Relaxed structures from a DFT study of the aqueous cleavage of the Ti-O bond of Ti(OH)3-OTi(OH)3 (a cluster model of TiO2) by HF2⁻ with NH4⁺; 3 further explicit waters, its parts already together

They can include metastable forms and fragments. Learned potentials proposed many of the starting structures.

An intermediate (2 F, 17 H, 1 N, 10 O and 2 Ti atoms, singlet), relaxed in B3LYP-D4 in a continuum of water:
32
pbc="F F F"
O 0.695 2.526 1.228
Ti 1.405 1.399 -0.132
O 3.196 1.878 0.055
O 1.008 2.339 -1.648
O -0.208 0.382 -0.139
Ti -1.008 -1.18 -0.237
O -2.144 -3.217 -0.226
O 0.012 -1.938 1.207
O 0.189 -2.061 -1.5
F -2.484 -0.727 0.916
F -2.134 -0.79 -1.756
N -1.373 1.268 2.572
O 2.141 -0.279 -1.396
O 1.901 -0.113 1.487
O -1.121 1.352 -3.11
H 1.324 2.995 1.797
H 3.886 1.438 0.572
H 0.233 2.044 -2.189
H -2.043 -3.73 -1.044
H 0.136 -2.896 1.276
H -0.144 -2.103 -2.409
H 2.793 -0.488 1.452
H -2.062 1.949 2.909
H -0.595 1.765 2.058
H -0.979 0.772 3.379
H -1.838 0.577 1.949
H 1.46 -1.016 -1.481
H 2.957 -0.695 -1.081
H 1.268 -0.891 1.444
H -3.102 -3.136 -0.092
H -1.523 0.596 -2.624
H -1.845 1.983 -3.236

An intermediate (2 F, 17 H, 1 N, 10 O and 2 Ti atoms, singlet), relaxed in B3LYP-D4 in a continuum of water:
32
pbc="F F F"
O 1.476 1.213 1.942
Ti 1.515 -0.025 0.519
O 3.264 -0.657 0.776
O 1.89 1.19 -0.889
O -0.318 0.022 0.229
Ti -1.73 0.094 -0.919
O -1.422 -2.841 1.447
O -0.939 -1.319 -1.986
O -2.881 -0.978 0.125
F -2.341 1.776 -0.17
F -2.959 0.371 -2.351
N -0.476 3.09 1.321
O 0.952 -1.68 1.859
O 1.425 -1.669 -0.994
O -0.429 1.504 -2.135
H 2.311 1.512 2.334
H -1.217 -1.408 -2.909
H 2.741 1.14 -1.349
H 3.581 -1.565 0.67
H -1.329 -3.602 0.853
H -3.725 -1.263 -0.259
H 0.553 -1.595 -1.499
H -0.066 3.829 0.74
H 0.279 2.418 1.613
H -0.902 3.52 2.148
H -1.208 2.586 0.768
H 0.075 -2.13 1.688
H 1.61 -2.382 1.974
H 2.133 -1.639 -1.653
H -1.995 -2.198 0.952
H -0.371 1.251 -3.068
H 0.502 1.436 -1.776

An intermediate (2 F, 17 H, 1 N, 10 O and 2 Ti atoms, singlet), relaxed in B3LYP-D4 in a continuum of water:
32
pbc="F F F"
O 0.859 1.31 -2.678
Ti 0.545 1.342 -0.828
O -1.252 1.782 -0.437
O 1.554 2.461 -0.127
O 0.929 -0.368 0.02
Ti -0.006 -2.202 0.224
O -1.482 -2.057 0.963
O -2.699 -0.072 -1.776
O -0.69 -1.793 -1.676
F 1.179 -2.343 1.7
F 0.289 -3.956 -0.296
N -1.631 0.477 2.167
O 2.677 1.686 2.261
O 1 -1.207 -3.62
O 0.874 -0.083 3.366
H 1.497 1.92 -3.078
H -1.536 2.692 -0.262
H -0.061 -1.621 -2.438
H 1.606 -0.281 0.713
H -3.429 -0.41 -1.235
H -1.458 -1.152 -1.751
H -2.308 0.674 -1.255
H -1.825 -0.483 1.815
H -2.379 0.805 2.784
H -1.544 1.094 1.338
H -0.719 0.427 2.678
H 2.314 1.985 1.391
H 3.533 1.283 2.05
H 0.603 -1.266 -4.502
H 0.998 -0.241 -3.392
H 1.547 0.529 2.982
H 1.017 -0.93 2.898

An intermediate (2 F, 17 H, 1 N, 10 O and 2 Ti atoms, singlet), relaxed in B3LYP-D4 in a continuum of water:
32
pbc="F F F"
O 0.686 2.431 0.198
Ti -0.379 1.026 1.087
O 0.789 1.547 2.897
O -1.775 1.823 1.478
O -0.896 0.292 -0.722
Ti 0.038 -0.048 -2.489
O 1.543 -0.494 -1.93
O -0.639 -0.761 1.924
O 0.287 2.08 -2.332
F 0.277 0.163 -4.329
F -0.843 -1.726 -2.583
N -0.406 -2.747 0.051
O -2.308 0.737 -3.079
O 1.856 -0.151 0.717
O 1.123 -0.927 3.919
H 1.644 2.321 0.29
H 1.02 0.739 3.427
H 1.017 2.46 -2.846
H -1.845 0.398 -0.896
H 0.478 -1.05 3.168
H 0.464 2.307 -1.35
H -1.508 -0.865 2.341
H -0.657 -2.409 -0.897
H -1.002 -3.542 0.303
H 0.571 -3.058 0.04
H -0.517 -1.968 0.766
H -2.313 1.675 -3.325
H 1.952 -1.327 3.616
H 1.864 -1.014 1.155
H 1.82 -0.348 -0.255
H -2.681 0.278 -3.847
H 0.339 2.155 3.504

An intermediate (2 F, 17 H, 1 N, 10 O and 2 Ti atoms, singlet), relaxed in B3LYP-D4 in a continuum of water:
32
pbc="F F F"
O 2.124 2.982 1.439
Ti 0.844 1.888 0.698
O 0.918 0.534 2.04
O 1.806 1.648 -0.923
O -0.457 0.579 -0.251
Ti -2.385 -0.051 -0.061
O -2.68 -0.246 -1.69
O -1.68 -0.142 2.293
O -1.53 -2.044 0.169
F -2.875 1.752 0.294
F -3.952 -0.729 0.722
N 1.83 -1.116 -1.574
O -0.541 3.082 0.84
O -0.572 -1.34 -3.082
O 0.988 -1.964 1.038
H 3.087 2.886 1.46
H 1.444 0.726 2.832
H -0.593 -2.067 0.519
H -0.278 0.608 -1.202
H -0.728 0.118 2.351
H -1.512 -2.535 -0.667
H -2.161 0.515 2.817
H 1.658 -1.577 -0.66
H 2.652 -1.522 -2.03
H 0.985 -1.233 -2.178
H 1.974 -0.096 -1.399
H 2.619 2.166 -1.025
H -1.436 2.729 0.636
H -0.54 -0.912 -3.95
H -1.35 -0.933 -2.623
H 1.309 -2.626 1.669
H 1.037 -1.084 1.496

An intermediate (2 F, 17 H, 1 N, 10 O and 2 Ti atoms, singlet), relaxed in B3LYP-D4 in a continuum of water:
32
pbc="F F F"
O -0.918 3.01 0.937
Ti 0.371 1.811 0.266
O 1.702 1.987 1.258
O 1.234 0.637 -1.33
O -0.365 0.151 0.901
Ti -0.746 -1.539 0.645
O -2.29 -1.03 -0.888
O 0.48 -2.245 1.899
O 0.332 -1.786 -0.927
F -2.294 -1.748 1.681
F 0.271 1.966 -3.347
N 2.539 -0.449 2.345
O -1.382 -3.697 0.101
O 0.846 3.275 -1.275
O -1.602 1.462 -1.59
H -0.686 3.548 1.707
H -1.812 -4.195 0.813
H 0.966 0.972 -2.228
H -2.098 -0.112 -1.225
H -0.027 -2.236 -1.705
H 0.927 -0.32 -1.27
H 0.633 2.913 -2.197
H 1.782 -1.169 2.205
H 3.389 -0.751 1.857
H 2.232 0.48 1.961
H 2.749 -0.357 3.344
H 0.622 -3.203 1.947
H -0.685 -4.278 -0.244
H 0.344 4.099 -1.173
H -3.177 -0.986 -0.498
H -1.048 1.644 -2.396
H -2.288 2.145 -1.574

An intermediate (2 F, 17 H, 1 N, 10 O and 2 Ti atoms, singlet), relaxed in B3LYP-D4 in a continuum of water:
32
pbc="F F F"
O 0.132 2.304 1.432
Ti 1.099 1.228 0.215
O 2.757 0.45 0.7
O 0.801 1.62 -1.552
O 0.162 -0.244 0.437
Ti -0.16 -2.123 0.628
O -1.929 -2.088 0.296
O 0.113 -3.967 0.46
O 0.311 -2.061 -1.526
F -0.187 -2.049 2.478
F -2.982 -0.02 -0.787
N -2.547 1.484 1.348
O 2.124 -2.127 0.822
O 2.477 3.091 0.001
O -1.129 -0.05 -2.546
H 0.325 3.252 1.482
H 3.6 0.878 0.488
H 0.116 1.074 -2.009
H 2.499 -1.206 0.755
H 0.102 -2.894 -1.976
H -0.208 -1.35 -1.997
H 2.897 3.404 0.818
H -3.19 2.281 1.375
H -1.558 1.833 1.385
H -2.714 0.915 0.468
H -2.724 0.895 2.168
H 0.969 -4.401 0.338
H 2.589 -2.656 0.156
H 2.047 3.873 -0.381
H -2.392 -1.295 -0.118
H -1.911 -0.002 -1.914
H -1.49 -0.05 -3.445

An intermediate (2 F, 17 H, 1 N, 10 O and 2 Ti atoms, singlet), relaxed in B3LYP-D4 in a continuum of water:
32
pbc="F F F"
O -1.781 2.515 0.634
Ti -0.476 1.472 -0.232
O 0.979 2.687 0.025
O 0.466 0.541 -1.634
O -0.151 0.252 1.03
Ti 0.586 -1.442 1.432
O 0.658 -3.642 1.552
O 2.237 -1.195 1.407
O 0.415 -1.9 -0.66
F 0.171 -1.489 3.248
F -2.079 -2.126 -1.214
N 3.247 1.195 0.467
O -1.81 -2.384 1.344
O -1.092 2.877 -2.023
O -2.225 0.409 -1.068
H -2.269 3.205 0.162
H 0.83 3.406 0.657
H 0.264 0.673 -2.571
H 1.152 -4.093 0.848
H -0.529 -2.116 -0.924
H 0.565 -1.028 -1.139
H -1.804 2.482 -2.551
H 3.893 1.617 1.141
H 2.908 0.267 0.831
H 2.416 1.83 0.312
H 3.741 1.055 -0.42
H -2.409 -1.8 1.832
H -2.073 -2.306 0.387
H -0.368 3.028 -2.652
H -0.252 -3.986 1.504
H -2.176 -0.597 -1.157
H -3.033 0.597 -0.568

The products' complex (2 F, 17 H, 1 N, 10 O and 2 Ti atoms, singlet), relaxed in B3LYP-D4 in a continuum of water:
32
pbc="F F F"
O 0.491 2.071 -0.398
Ti 1.713 1.316 -1.53
O 1.14 -0.288 -2.339
O 3.528 1.684 -1.339
O 1.413 2.397 -2.986
Ti -1.33 -0.85 1.672
O 0.346 -0.934 1.594
O -3.807 -0.595 1.564
O -1.597 0.387 -0.133
F -1.589 0.878 2.491
F -1.707 -1.743 3.275
N 0.435 -2.683 -1.116
O 0.563 2.436 2.253
O -1.75 -2.31 0.479
O 2.246 -0.088 0.069
H 0.611 2.265 0.574
H 0.695 -1.775 -1.575
H -1.594 -0.159 -0.934
H 1.871 2.326 -3.838
H -4.074 0.144 2.133
H -0.863 1.048 -0.263
H -4.286 -1.362 1.917
H 0.698 -0.204 -3.198
H 1.195 -2.971 -0.491
H -0.454 -2.57 -0.551
H 0.305 -3.405 -1.831
H -0.252 1.908 2.432
H 0.348 3.339 2.53
H -2.657 -2.409 0.155
H 3.906 2.344 -1.94
H 1.502 -0.42 0.674
H 2.956 0.223 0.651

The reactants' complex (2 F, 17 H, 1 N, 10 O and 2 Ti atoms, singlet), relaxed in B3LYP-D4 in a continuum of water:
32
pbc="F F F"
O 2.924 -0.537 -0.508
Ti 1.348 1.031 -0.599
O 2.717 2.013 0.845
O -1.656 -1.221 0.643
O 0.312 -0.203 -1.443
Ti -1.219 -1.178 -1.206
O -2.462 0.056 -1.657
O 0.233 -2.857 -0.6
O 0.81 0.093 1.329
F -2.332 2.407 -0.604
F 1.978 -2.181 1.166
N -2.926 1.059 1.599
O 0.169 2.335 -0.305
O -1.711 -2.453 -2.454
O 2.402 1.739 -1.95
H 2.694 -1.272 0.139
H 3.663 1.99 0.627
H 2.646 1.686 1.757
H -0.181 -3.693 -0.338
H 0.902 -2.64 0.117
H 1.271 -0.796 1.414
H -2.449 0.997 -1.313
H -2.509 0.125 1.367
H -2.75 1.698 0.774
H -3.932 0.963 1.767
H -2.482 1.438 2.441
H -1.419 -2.009 1.156
H -0.837 2.38 -0.431
H 3.813 -0.229 -0.276
H -1.196 -3.266 -2.573
H 2.318 2.682 -2.162
H -0.137 -0.158 1.28

The reactants' complex (2 F, 17 H, 1 N, 10 O and 2 Ti atoms, singlet), relaxed in B3LYP-D4 in a continuum of water:
32
pbc="F F F"
O -0.142 1.59 1.801
Ti 0.959 0.886 0.098
O -0.036 2.111 -0.833
O -2.583 -2.96 -0.388
O -0.002 -0.603 -0.091
Ti -1.718 -1.319 -0.295
O 2.34 2.486 0.875
O -1.276 -2 1.73
O 1.991 -0.143 1.73
F -2.279 2.276 0.585
F 0.026 -0.507 3.297
N 1.052 -1.019 -3.137
O -2.955 -0.099 0.116
O -1.512 -1.144 -2.191
O 2.316 0.548 -1.133
H -0.24 0.865 2.478
H -0.943 2.292 -0.476
H 2.744 3.053 0.198
H -2 -2.426 2.212
H -0.777 -1.407 2.383
H -2.721 0.879 0.296
H 1.899 3.091 1.495
H 1.096 -0.598 -4.07
H 1.455 -1.96 -3.18
H 1.601 -0.437 -2.464
H 0.045 -1.078 -2.811
H -2.161 -3.814 -0.209
H 1.323 -0.383 2.446
H -1.053 1.872 1.489
H -2.152 -1.606 -2.754
H 3.019 1.175 -1.36
H 2.683 0.38 2.164
